DFT results

- monoclinic Ga₂O₃, Li–S defect pair (Li_Ga–S_O), ground-state configuration in each charge state: HSE (remark: not checked against measurements) formation energy relative to the unstrained crystal at -1.5% hydrostatic volume strain, charge -2, Fermi energy at the valence band edge 179 meV, formation energy relative to the unstrained crystal at +1.5% hydrostatic volume strain, charge -2, Fermi energy at the valence band edge -182 meV, E_form(ε_biax = -2%) − E_form(ε_biax = 0), (001) plane, q = -2, EF = EV 201 meV, E_form(ε_biax = +2%) − E_form(ε_biax = 0), (001) plane, q = -2, EF = EV -471 meV, formation energy relative to the unstrained crystal at -1% strain under [100] uniaxial stress, charge -2, Fermi energy at the valence band edge 1 meV, formation energy relative to the unstrained crystal at +1% strain under [100] uniaxial stress, charge -2, Fermi energy at the valence band edge -8 meV
- zircon-type ZrSiO₄, P–Y defect pair (P_Si–Y_Zr), ground-state configuration in each charge state: HSE (remark: the supercell may bias an open shell's anisotropy; not checked against measurements) formation energy relative to the unstrained crystal at -1.5% hydrostatic volume strain, charge +1, Fermi energy at the valence band edge 150 meV, formation energy relative to the unstrained crystal at +1.5% hydrostatic volume strain, charge +1, Fermi energy at the valence band edge -161 meV, E_form(ε_biax = -2%) − E_form(ε_biax = 0), (001) plane, q = +1, EF = EV 359 meV, E_form(ε_biax = +2%) − E_form(ε_biax = 0), (001) plane, q = +1, EF = EV -398 meV, formation energy at -1% strain under [100] uniaxial stress relative to the unstrained crystal, charge state +1, energetically most favourable orientation, Fermi level at the valence band maximum 80 meV, formation energy at +1% strain under [100] uniaxial stress relative to the unstrained crystal, charge state +1, energetically most favourable orientation, Fermi level at the valence band maximum -118 meV
- CaF2 [Fm-3m], Na on Ca's site next to Y on Ca's site, in its lowest form at each charge: HSE (remark: not checked against measurements) change in defect formation energy at -1.5% volumetric strain under hydrostatic deformation, charge state 0 4 meV, change in defect formation energy at +1.5% volumetric strain under hydrostatic deformation, charge state 0 -7 meV, change in defect formation energy at -2% biaxial strain in the (001) plane, most favorable orientation, charge state 0 0 meV, change in defect formation energy at +2% biaxial strain in the (001) plane, most favorable orientation, charge state 0 -27 meV, change in defect formation energy at -1% strain under uniaxial stress along [110] for charge state 0, most favorable orientation -2 meV, change in defect formation energy at +1% strain under uniaxial stress along [110] for charge state 0, most favorable orientation -6 meV
- 4H-SiC, Ti–vacancy defect pair (Ti_Si–v_Si), ground-state configuration in each charge state: HSE (remark: not checked against measurements) formation energy relative to the unstrained crystal at -1.5% hydrostatic volume strain, charge -3, Fermi energy at the valence band edge 177 meV, formation energy relative to the unstrained crystal at +1.5% hydrostatic volume strain, charge -3, Fermi energy at the valence band edge -190 meV, E_form(ε_biax = -2%) − E_form(ε_biax = 0), (001) plane, q = -3, EF = EV 316 meV, E_form(ε_biax = +2%) − E_form(ε_biax = 0), (001) plane, q = -3, EF = EV -1001 meV, formation energy at -1% strain under [100] uniaxial stress relative to the unstrained crystal, charge state -3, energetically most favourable orientation, Fermi level at the valence band maximum -109 meV, formation energy at +1% strain under [100] uniaxial stress relative to the unstrained crystal, charge state -3, energetically most favourable orientation, Fermi level at the valence band maximum -271 meV